First-principles data

Y₃AlS₆ (Cmc2₁) by r²SCAN → stiffness matrix element C44 25.3 GPa, stiffness matrix element C55 27.1 GPa, stiffness matrix element C66 24.8 GPa
Y₂AlSi₂ (Immm) by r²SCAN → energy below which phonons contribute half of the electrical resistivity at 77 K 19 meV